Computed values

We ran r²SCAN on Sn substituting for Mg (site 3 of 3) in Mg5Ag6Al in C2/m (1 in 10) and found that its a-axis lattice constant is 8.156 Å, its lattice constant b is 13.76 Å, its lattice constant c is 4.611 Å, its mean distance between the dopant and its 14 nearest neighbours is 3.100 Å and its change in average atomic volume is 1.190 %.
When the (010) ZnBi2F8 surface in #12 (film 11.0 angstroms in thickness) is calculated with WC, the ionisation energy is 7.50 eV.
When the (101) PdZnIn4 surface in #123 (film 14.8 angstroms in thickness) is calculated with r2SCAN+SOC (remark: doubtful: it includes the strain energy of another functional's geometry), the E_surf is 0.72 J/m^2.
When NiCuAl2 in #225 is calculated with PBEsol, the elastic stiffness coefficient c44 is 117.3 GPa, the νH is 0.312, the isotropic aggregate VP is 6.379 km/s, the transverse elastic wave velocity in the polycrystal is 3.335 km/s and the elastic Debye temperature θD is 482.1 K.
We ran mBEEF on the (101) PtPd2Al surface in #140 (film 4.4 angstroms in thickness) (remark: doubtful: it includes the strain energy of another functional's geometry) and found that its E_surf is 1.57 J/m^2.
When ordered Sn0.5Ge0.25Si0.25 in #40 is calculated with SG4, the density of states within about 0.2 eV of the Fermi energy is 0.104 states/eV per atom.
When the (100) GdCr2Si2 surface in #139 (film 5.7 angstroms in thickness) is calculated with PBEsol (remark: doubtful), the mean nearest-neighbor separation is 2.484 Å, the slab thickness between the outermost nuclei is 3.932 Å and the minimum interatomic distance is 2.320 Å.
When an In_Nb center in a sheet of NbOBr2 (1 out of 8) is calculated with r2SCAN+SOC, the E_vac − E_CBM is 5.40 eV.
We ran LDA on the (110) ordered Sn0.25Ge0.75 surface in #122 (H-passivated thin film, t = 10.4 Å) and found that its ionisation energy is 4.50 eV.
When the (110) CaPtAs surface in #26 (film 3.9 angstroms in thickness) is calculated with r2SCAN+rVV10+SOC (remark: doubtful: it includes the strain energy of another functional's geometry), the E_surf is 0.98 J/m^2.
When YB in #166 is calculated with PBEsol, the density of states within about 0.4 eV of the Fermi energy is 0.719 states/eV per atom.
When BaZn2Bi2 in #164 is calculated with r²SCAN, the a-axis lattice constant is 4.709 Å and the lattice constant c is 8.111 Å.